First-principles data

Within DFT (r2SCAN), NdIr3B2 [P6/mmm] (remark: 4f moments left out) is found to have a total magnetic moment per atom of 0.00 μB/atom.

Within DFT (r2SCAN), the (0001) surface of ZnWN2 [P63/mmc] (remark: may be polar) is found to have a surface energy γ of 1.86 J/m².

Within DFT (r2SCAN), Ga1 Nb2 Ta1 [Cmmm] is found to have a total magnetic moment per atom of 0.00 μB/atom.

Cl3 La3 S1 [Pm3̄m] was studied in r2SCAN+rVV10, where its ΔE_f equals -2.29 eV/atom.